First-principles data

formula, space group, case, method, E_vac − E_CBM [eV], experiment
Zn3S2Se, Imm2, "(100) surface, 5.8 Å film", GGA-PBEsol, 3.72, -
tetragonal Sn4PbSe5, I4/mmm, "(110) slab, 6.0 Å thin film", r²SCAN, 3.18, -
SnF4, I4/mmm, "sheet, 1 layer", HSE06@PBE, 6.09, -
orthorhombic CdMg4O5, Immm, "(010) slab, 6.6 Å thin film", GGA-PBE, 2.87, -
monoclinic SnGeSi4, Cm, "(010) slab, hydrogen-terminated film, 4.0 Å thick", GGA-PBEsol, 3.04, -
ZrTiS4, P21/m, "(010) surface, 5.5 Å film", HSE, 5.39, -
monoclinic Sn2GeSe6, C2/m, "isolated sheet, 2L", PBE+D3(BJ), 5.50, -
rhombohedral Ga5PAs4, R3m, "(11-20) slab, 6.0 Å thin film", LDA, 4.86, -
SnGe2Te3, Cm, "(010) surface, 4.3 Å film", GGA-PBE, 3.98, -
trigonal In2PSb, P3m1, "(11-20) slab, 8.7 Å thin film", GGA-PBE, 3.83, -
aluminium nitride, -, "(10-10) slab, 13.5 Å thin film", PBE+D3(BJ), 2.84, AlN (P63mc): electron affinity 1.9 eV
hexagonal CaFCl, P63/mmc, "(11-20) slab, 7.8 Å thin film", r²SCAN, 1.30, -